formula, symmetry, functional, result
UCo2, Fd-3m, PBEsol+SOC, density of states within about 0.2 eV of the Fermi energy 1.627 states/eV per atom; maximum local spin moment 0.656 Bohr magnetons; largest absolute orbital contribution to an atom's magnetic moment 0.321 Bohr magnetons
HfZr2N, Cmc21, v2-sregTM, density of states within about 0.2 eV of the Fermi energy 0.653 states/eV per atom
Au5Ag, P-62m, LDA (VWN), density of states within about 0.2 eV of the Fermi energy 0.298 states/eV per atom
BiMoN3, Ama2, PBEsol, onset of the high-absorption region (α ≥ 10/μm) 1.296 eV; optical reflectivity at a wavelength of 589 nm 41.78 %; extinction coefficient k at 589 nm 1.370; index of refraction at 193 nm 1.817; extinction coefficient k at 193 nm 2.150